Simulation summary

Ba2TbNbO6 in #87, (100) surface, outermost layer O, subsurface O and Ba2TbNbO2, from the bulk band edges; DFT-r2SCAN (remark: 4f levels left out); electron affinity: 2.50 eV
HgCdTe2 in Pmn21, (010) surface, ending in half a plane of HgTe over HgTe, from the bulk band edges; DFT-HSE06; electron affinity: 4.70 eV
BaYCuTe3 in #63, (011) surface, outermost layer Cu, subsurface Te, from the bulk band edges; r2SCAN+rVV10; electron affinity: 4.27 eV
BiCuPdS3 in #19, (010) surface, outermost layer BiCuPdS3, subsurface BiCuPdS3, pattern: 1 of 2 that end so, from the bulk band edges; DFT-HSE06; electron affinity: 4.48 eV
BiInS3 in Pnma, (103) surface, ending in S over 3 S, from the bulk band edges; DFT-HSE06; electron affinity: 4.71 eV
Rh2O3 in #60, (100) surface, outermost layer O, subsurface Rh, from the bulk band edges; DFT-r2SCAN; electron affinity: 4.01 eV
La3VO6 in #36, (110) surface, outermost layer O, subsurface La, O and V, from the bulk band edges; r2SCAN+U; electron affinity: 1.06 eV
LaGeS3 in #14, (10-2) surface, outermost layer S, subsurface La, from the bulk band edges; DFT-r2SCAN; electron affinity: 2.94 eV
Aurivillius-phase BaBi2Nb2O9, (110) surface, outermost layer half a layer of O, subsurface BaBi2Nb2O3, from the bulk band edges; DFT-r2SCAN; electron affinity: 4.55 eV
CaGa2O4 in #33, (100) surface, outermost layer 3 O, subsurface CaO, from the bulk band edges; DFT-r2SCAN; electron affinity: 2.95 eV
AgFe(SO4)2 in #12, (101) surface, outermost layer O, subsurface O and 2 O, from the bulk band edges; r2SCAN+U; electron affinity: 6.00 eV
weberite-type Na2NiCrF7, (010) surface, outermost layer Na (out of NaNiF), subsurface 2 F, from the bulk band edges; DFT-HSE06; electron affinity: 0.70 eV
BaSiN2 in #64, (041) surface, outermost layer Ba, subsurface N and SiN, from the bulk band edges; DFT-r2SCAN; electron affinity: -1.03 eV
In3AlAs4 in P-43m, (210) surface, ending in As over 2 In, from the bulk band edges; r2SCAN+rVV10; electron affinity: 4.05 eV
ordered Hg0.5Zn0.5Se in #33, (110) surface, outermost layer ZnSe, subsurface ZnSe, from the bulk band edges; r2SCAN+rVV10; electron affinity: 5.19 eV
AlGeTe3 in #162, (0001) surface, outermost layer 3 Te, subsurface Ge, from the bulk band edges; r2SCAN+rVV10; electron affinity: 4.17 eV